First-principles data

## atomic N adsorbed on α-cristobalite SiO2(101) with 2.4 OSiMe3 and 2.4 OH per nm², surface coverage 0.61 /nm²
ωB97M-V//r2SCAN+rVV10 results
remark: not checked against measurements; one of several forms of this termination; at best metastable, as a reacted form is lower in r2SCAN+rVV10
electronic adsorption energy ΔE_ads, exothermic negative: -0.13 eV
adsorption energy using one-half the total energy of free N2 as the zero: 4.88 eV

## trifluoroacetylacetone (enol) adsorbed on β-Si3N4(0001) with 6.0 NH2 and 6.0 NH per nm², molecularly adsorbed at 0.67 per nm²
rev-vdW-DF2//r2SCAN+rVV10 results
remark: not checked against measurements; at best metastable, as a reacted form is lower in r2SCAN+rVV10
electronic adsorption energy ΔE_ads, exothermic negative: -0.48 eV

## NMe3 adsorbed on bare β-Mo2N(001), molecularly adsorbed at 0.69 per nm²
r2SCAN+rVV10 results
remark: this method missed its lab check; the surface is metastable, as it has a lower form
electronic adsorption energy ΔE_ads, exothermic negative: -1.49 eV

## RuO4 adsorbed on bare α-Al2O3(0001), coverage 0.73 per nm², intact
HSE06-D3//r2SCAN+rVV10 results
remark: not checked against measurements; the gap nearly closes, so it's sensitive to the cell and method
electronic adsorption energy ΔE_ads, exothermic negative: -0.92 eV

## TiCl4 on unpassivated, bare Nb(110), molecularly adsorbed at 0.81 per nm²
rev-vdW-DF2 results
remark: the same calculation in r2SCAN+rVV10 missed its lab check
electronic adsorption energy ΔE_ads, exothermic negative: -4.31 eV

## H2O2 on fluorinated monoclinic HfO2(-111) with 18.3 F/nm², molecularly adsorbed at 0.76 per nm²
ωB97M-V//r2SCAN+rVV10 results
remark: not checked against measurements; the surface is metastable, as it has a lower form; a bond of the surface opens
electronic adsorption energy ΔE_ads, exothermic negative: -1.05 eV

## Si2Cl6 adsorbed at the bare (101) facet of anatase-phase TiO2, molecularly adsorbed at 0.86 per nm²
ωB97M-V//r2SCAN+rVV10 results
remark: not checked against measurements; at best metastable, as a reacted form is lower in r2SCAN+rVV10
electronic adsorption energy ΔE_ads, exothermic negative: -0.95 eV

## AlCpI2 adsorbed on Al/Co-terminated CoAl(110)
RPBE//rev-vdW-DF2 results
remark: the same calculation in rev-vdW-DF2 missed its lab check; a bond is so stretched that an adsorbate may be little more than its pieces; close to its periodic image, so may depend on the cell's size
adsorbate binding energy (negative = attractive): -2.05 eV
ΔE_form (ref. Al(s), CH4(g), HI(g), H2(g)): 2.57 eV

## adsorbed SiI2 on Cu(111)
RPBE//rev-vdW-DF2 results
remark: the same calculation in rev-vdW-DF2 missed its lab check; some starts fell apart, so it may be short-lived
adsorbate binding energy (negative = attractive): -1.32 eV
formation energy E_f with respect to gaseous HI, SiH4 and H2: -1.35 eV

## XeF2 on an amorphous InGaZnO4 film surface with [OH] = 6.9 nm⁻², molecularly adsorbed at 0.86 per nm²
RPBE-D3//r2SCAN+rVV10 results
remark: not checked against measurements; one small patch, and a learned potential made the glass; the surface is metastable, as it has a lower form; at best metastable, as a reacted form is lower in r2SCAN+rVV10
electronic adsorption energy ΔE_ads, exothermic negative: -0.67 eV

## AlH2Cl adsorbed on Al/Ir-terminated IrAl(110)
r2SCAN+rVV10//rev-vdW-DF2 results
remark: the same calculation in rev-vdW-DF2 missed its lab check; a bond is so stretched that an adsorbate may be little more than its pieces
adsorbate binding energy (negative = attractive): -4.21 eV
E_form (ref. Al(s), HCl(g), H2(g)): -4.31 eV

## SiCl4 on the 2×1 reconstructed Si(100) surface terminated by one Br per dimer atom, molecularly adsorbed at 0.85 per nm²
HSE06-D3//r2SCAN+rVV10 results
remark: not checked against measurements
electronic adsorption energy ΔE_ads, exothermic negative: -0.39 eV

## Al(Me-amd)(C2H5)2 adsorbed on Al-terminated RuAl(100), Me-amd: N,N'-dimethylacetamidinate
RPBE//rev-vdW-DF2 results
remark: the same calculation in rev-vdW-DF2 missed its lab check
adsorbate binding energy (negative = attractive): 0.06 eV
ΔE_form (ref. Al(s), CH4(g), NH3(g), H2(g)): 7.62 eV

## MoI3 adsorbed on Si-terminated hexagonal MoSi2(10-11)
r2SCAN+rVV10//rev-vdW-DF2 results
remark: the same calculation in rev-vdW-DF2 missed its lab check; the surface itself rearranges; some starts fell apart, so it may be short-lived
adsorbate binding energy (negative = attractive): -4.40 eV
E_form (ref. Mo(s), HI(g), H2(g)): -3.99 eV

## acetic acid adsorbed on Ge(100)-(2×1), with one OH and one H on each dimer, and every OH on the same side of the row, molecularly adsorbed at 0.78 per nm²
HSE06-D3//r2SCAN+rVV10 results
remark: not checked against measurements
electronic adsorption energy ΔE_ads, exothermic negative: -0.85 eV

## MgCp2 adsorbed on bare W(110), coverage 0.88 per nm², intact
rev-vdW-DF2 results
remark: the same calculation in r2SCAN+rVV10 missed its lab check; partly dissociated, with a bond stretched by over 18%
electronic adsorption energy ΔE_ads, exothermic negative: -2.64 eV

## HfCl4 adsorbed on GaN(0001), with three Cl for every four top Ga atoms, coverage 0.95 per nm², intact
HSE06-D3//r2SCAN+rVV10 results
remark: not checked against measurements; the slab has an unscreened polarization field; a bond of the surface opens
electronic adsorption energy ΔE_ads, exothermic negative: -0.73 eV

## Ru(chd)(CO)3 adsorbed on Ru/Si-terminated CsCl-type RuSi(110) precovered with 12.9 Si per nm², 1.7 nm² cell, chd: 1,3-cyclohexadiene
rev-vdW-DF2 results
remark: this method missed its lab check on clean surfaces
adsorbate binding energy (negative = attractive): -0.72 eV
adsorption energy penalty vs. the clean surface (positive = weaker binding): -0.09 eV

## adsorbed AlHBr2 on Mo(110)
RPBE//rev-vdW-DF2 results
remark: the same calculation in rev-vdW-DF2 missed its lab check; some starts fell apart, so it may be short-lived
adsorbate binding energy (negative = attractive): -1.96 eV
E_form (ref. Al(s), HBr(g), H2(g)): -3.59 eV

## SiMe3(OMe) adsorbed on hydroxylated monoclinic ZrO2(-111), with 4.5 bridging OH per nm², molecularly adsorbed at 0.75 per nm²
RPA+rSE@PBEsol//r2SCAN+rVV10 results
remark: not checked against measurements; a bond of the surface opens
electronic adsorption energy ΔE_ads, exothermic negative: -1.00 eV

## I(ads) on Rh(111)
optB88-vdW//rev-vdW-DF2 results
remark: the same calculation in rev-vdW-DF2 missed its lab check
adsorbate binding energy (negative = attractive): -3.31 eV
reaction energy of formation from gaseous HI and gaseous H2: -2.23 eV

## adsorbed CHCCHCHCCH on Ru(10-11)
rev-vdW-DF2 results
remark: this method missed its lab check
adsorbate binding energy (negative = attractive): -6.84 eV
reaction energy of formation from gaseous CH4 and gaseous H2: 4.57 eV

## CO adsorbed on the (010) surface of NiSi with mixed Ni/Si termination (lattice parameters b < a < c)
RPBE//rev-vdW-DF2 results
remark: the same calculation in rev-vdW-DF2 missed its lab check
adsorbate binding energy (negative = attractive): -0.86 eV
formation energy E_f with respect to gaseous CH4, H2O and H2: 1.85 eV

## SiH2(NEt2)2 adsorbed on hydroxylated rutile SnO2(110), with 4.7 terminal OH and 4.7 bridging OH per nm², molecularly adsorbed at 0.58 per nm²
HSE06-D3//r2SCAN+rVV10 results
remark: not checked against measurements; the gap nearly closes, so it's sensitive to the cell and method; depends on the slab's thickness; at best metastable, as a reacted form is lower in r2SCAN+rVV10
electronic adsorption energy ΔE_ads, exothermic negative: -0.92 eV

## atomic I surface species on the Al-terminated (110) face of Al3Ti
optB88-vdW//rev-vdW-DF2 results
remark: the same calculation in rev-vdW-DF2 missed its lab check
adsorbate binding energy (negative = attractive): -2.72 eV
reaction energy of formation from gaseous HI and gaseous H2: -1.65 eV

## CH3CHCH2 adsorbed on Al-terminated θ-CuAl2(001)
rev-vdW-DF2 results
remark: this method missed its lab check
adsorbate binding energy (negative = attractive): -1.09 eV
reaction energy of formation from gaseous CH4 and gaseous H2: 1.74 eV

## C2H2 on the mixed aluminum/scandium-terminated Al3Sc (111) surface
r2SCAN+rVV10//rev-vdW-DF2 results
remark: the same calculation in rev-vdW-DF2 missed its lab check
adsorbate binding energy (negative = attractive): -2.52 eV
reaction energy of formation from gaseous CH4 and gaseous H2: 2.39 eV

## RuCp2 adsorbed on a free monolayer of MoS2, molecularly adsorbed at 0.72 per nm²
r2SCAN+rVV10 results
remark: not checked against measurements
electronic adsorption energy ΔE_ads, exothermic negative: -0.47 eV

## H2S + bare WC(0001) (W-terminated) system, molecularly adsorbed at 1.14 per nm²
RPBE results
remark: the same calculation in r2SCAN+rVV10 missed its lab check; at best metastable, as a reacted form is lower in r2SCAN+rVV10
electronic adsorption energy ΔE_ads, exothermic negative: -0.56 eV

## RuCpEt(CO)2 adsorbed on Si0.5Ge0.5(100)-(2×1), with one H on each dimer atom, molecularly adsorbed at 0.82 per nm²
rev-vdW-DF2//r2SCAN+rVV10 results
remark: not checked against measurements; one random arrangement of the alloy
electronic adsorption energy ΔE_ads, exothermic negative: -0.49 eV

## SiPh(OMe)3 adsorbed on 4H-SiC(0001), with one OH on each top Si atom, molecularly adsorbed at 0.56 per nm²
HSE06-D3//r2SCAN+rVV10 results
remark: not checked against measurements; an idealized termination
electronic adsorption energy ΔE_ads, exothermic negative: -0.92 eV

## SiMe3(NMe2) adsorbed on bare Ir(111), coverage 0.98 per nm², intact
r2SCAN+rVV10 results
remark: this method missed its lab check
electronic adsorption energy ΔE_ads, exothermic negative: -1.42 eV